Computed values

β-Si<sub>3</sub>N<sub>4</sub>(0001) slab with 6.0 NH<sub>2</sub> and 6.0 NH surface sites per nm², reaction N-H* + P(NMe2)3 → N-P(NMe2)2* + HNMe2 (first ligand exchange), computational cell spanning 1.50 nm^2 by r2SCAN+rVV10 -> TS bond length of the new H-N bond 1.06 angstrom, TS bond length of the new P-N bond 2.27 angstrom, TS bond length of the scissile N-H bond 1.73 angstrom, TS bond length of the scissile P-N bond 1.97 angstrom